Simulation summary

Calculations on Y2LuScO6 in R3, rhombohedral with DFT-PBEsol (remark: doubtful: it includes the strain energy of another functional's geometry) yield an energy of mixing from YLuO3 and YScO3 in the R3c structure of 7.039 meV/atom.